First-principles data

Formula  Symmetry  Functional  Result
MgTi3Pt4  R-3m  EAM (force field)  C44 26.00 GPa; ν (Hill average) 0.421; longitudinal acoustic velocity (polycrystalline average) 4.200 km/s; transverse acoustic velocity vT in polycrystalline form 1.548 km/s; elastic Debye temperature θD 204.0 K
Fe2Pd9Cu  P4/mmm  PET-OMat-S (machine-learned potential)  C44 86.74 GPa; ν (Hill average) 0.325; longitudinal acoustic velocity (polycrystalline average) 4.567 km/s; transverse acoustic velocity vT in polycrystalline form 2.325 km/s; elastic Debye temperature θD 317.1 K
Sr2Ni3ZnGa4  P-4m2  PET-OMat-S (machine-learned potential)  C44 24.98 GPa; ν (Hill average) 0.371; longitudinal acoustic velocity (polycrystalline average) 3.953 km/s; transverse acoustic velocity vT in polycrystalline form 1.789 km/s; elastic Debye temperature θD 226.3 K
Ti4RuAu  P4/mmm  PET-OMat-S (machine-learned potential)  C44 77.75 GPa; ν (Hill average) 0.310; longitudinal acoustic velocity (polycrystalline average) 5.139 km/s; transverse acoustic velocity vT in polycrystalline form 2.694 km/s; elastic Debye temperature θD 353.8 K
TaZn3  I4/mmm  MACE-MPA-0 (machine-learned potential)  C44 78.35 GPa; ν (Hill average) 0.296; longitudinal acoustic velocity (polycrystalline average) 4.769 km/s; transverse acoustic velocity vT in polycrystalline form 2.567 km/s; elastic Debye temperature θD 343.3 K
AuGaSnSe4  I-4  MACE-MPA-0 (machine-learned potential)  C44 17.61 GPa; ν (Hill average) 0.302; longitudinal acoustic velocity (polycrystalline average) 2.803 km/s; transverse acoustic velocity vT in polycrystalline form 1.493 km/s; elastic Debye temperature θD 164.3 K
Ir7Co  Fm-3m  HSE03  C44 265.3 GPa; maximum atom-resolved spin moment 2.421 μB; ν (Hill average) 0.239; longitudinal acoustic velocity (polycrystalline average) 5.530 km/s; transverse acoustic velocity vT in polycrystalline form 3.239 km/s; elastic Debye temperature θD 444.8 K
TiAgCuAl  F-43m  GGA-PBEsol  C44 84.16 GPa; ν (Hill average) 0.366